At the HSE06 on r2SCAN geometries level, bulk GaP (F-43m) in which Be substitutes for 6.25% of the Ga (N_Be = 1.5×10²¹ cm⁻³) (periodic array of neutral dopants, at the undoped r2SCAN lattice, no spin-orbit coupling) (remark: not checked against measurements) shows a hole–dopant coupling strength (RMS matrix element × cell volume, Δk = 0.81 Å⁻¹, 0.29 eV from the VBM) of 17 eV Å³.